DFT results

Pb6SSe5 (C2/m, monoclinic) was studied in GFN1-xTB (tight binding), where its average volume per atom equals 25.5 Å³/atom. The (010) face of SrAgAl2Si (Imm2, orthorhombic) (slab thickness = 10.9 Å) was studied in r2SCAN+SOC, where its vacuum work function equals 3.63 eV. Within r2SCAN meta-GGA, a film with its surfaces parallel to the (0001) planes of Sc3Zr (thickness ~8 Å, Hf replacing the outermost Sc atoms) is found to have a theoretical band gap of 0.00 eV. The (10-10) face of Ga3As2Sb (P31m, trigonal) (slab thickness = 18.5 Å) was studied in rSCAN, where its EA equals 4.14 eV. The (110) face of SrRh2SiGe (P4/nmm, tetragonal) (slab thickness = 6.3 Å) was studied in optB86b-vdW, where its theoretical band gap equals 0.00 eV. The (100) face of Rh2AgGa2 (P4/mbm, tetragonal) (slab thickness = 10.6 Å) was studied in GGA-PBEsol, where its vacuum work function equals 4.58 eV. Within MACE-MPA-0+D3(BJ) (machine-learned potential), a neutral Te interstitial in Ga8Te3Se5 (Pm) (32-atom cell, from the pure elements) is found to have an energy of formation of 1.94 eV. Hg2Zn2STe3 (Cm, monoclinic) was studied in r2SCAN+D4, where its formation energy from the elements equals -0.38 eV/atom. The (001) face of lanthanum titanium trioxide (C2/m, monoclinic) (slab thickness = 11.7 Å) was studied in AM05, where its EA equals 1.35 eV. Within mBEEF, a film with its surfaces parallel to the (110) planes of La2AuCu (slab thickness of about 8 Å, indexed in the ordered cell, Au atoms nearest the surface replaced with Pt) is found to have a N(E) within ~0.2 eV of EF of 0.826 states/eV per atom. H substituting for O (4-fold site) in orthorhombic LaYO3 (Pnma) (1 in 24) was studied in HSE06 hybrid DFT, where its theoretical widest band gap in the vicinity of the Fermi level equals 4.046 eV, its theoretical E_gap (HOMO-LUMO) equals 1.389 eV, its net spin magnetization integrated over the cell equals 1 Bohr magnetons and its maximum spin magnetic moment on a single atom equals 0.079 Bohr magnetons. A zinc-for-cadmium substitution in Ca2CdBi2 (Cmc21, orthorhombic) (on 1 of 6 sublattice sites) was studied in vdW-DF (remark: doubtful: it includes the strain energy of another functional's geometry), where its substitution energy E_sub equals 0.04 eV. An indium-for-molybdenum substitution (site 1 of 2) in β′-molybdenum trioxide (P21/c, monoclinic) (on 1 of 8 sublattice sites) was studied in DD-RSH-CAM, where its theoretical E_gap (HOMO-LUMO) equals 1.673 eV and its maximum spin magnetic moment on a single atom equals 0.808 Bohr magnetons. Within TM, the (11-20) face of indium oxide (R-3, rhombohedral) (slab thickness = 11.1 Å) is found to have an E_vac − E_VBM of 6.75 eV. Experimentally, In2O3 (Ia-3) has an ionisation energy of 8.15 eV. An erbium-for-tin substitution (site 1 of 3) in ordered Sn0.375Si0.625 (Pm, monoclinic) (on 1 of 12 sublattice sites) was studied in GGA-PBEsol, where its substitution energy E_sub equals 0.97 eV. Within HSE06 hybrid DFT, MnP-type platinum silicide is found to have a N(E) within ~0.4 eV of EF of 0.188 states/eV per atom. Within MACE-MPA-0 (machine-learned potential), the (010) face of ZrCoSi (P21/m, monoclinic) (slab thickness = 3.8 Å) is found to have a γ_surf of 2.16 J/m². Within GGA-PBEsol, monoclinic sodium nickel oxide is found to have a total magnetic moment per atom of 0.25 μB/atom. Within SG4, the (010) face of La3PtCu (C2/m, monoclinic) (slab thickness = 8.1 Å) is found to have a vacuum work function of 2.81 eV. The (010) surface of CdSnZnO3 (P21/m) (8.8 Å film) was studied in TM (remark: doubtful: it includes the strain energy of another functional's geometry), where its γ_surf equals 0.74 J/m². InSbSe (Cm, monoclinic) was studied in PET-OMat-S+D3(BJ) (machine-learned potential), where its average volume per atom equals 32.9 Å³/atom. A neutral Ca-on-Mg antisite (12-fold site) in CaMg6Cu6 (P6/mmm) (39-atom cell, from the pure elements) was studied in GAM (remark: doubtful: it includes the strain energy of another functional's geometry), where its energy of formation equals 1.63 eV. A neutral Cr vacancy (14-fold site) in Nb4WCr3N4 (Amm2) (24-atom cell, from the pure elements) was studied in DFT-LDA (remark: doubtful: it includes the strain energy of another functional's geometry), where its energy of formation equals 3.36 eV. Within r2SCAN meta-GGA, the (100) face of stannite Cu2HgSiTe4 (I-42m, tetragonal) (slab thickness = 12.2 Å) is found to have an E_vac − E_VBM of 4.86 eV.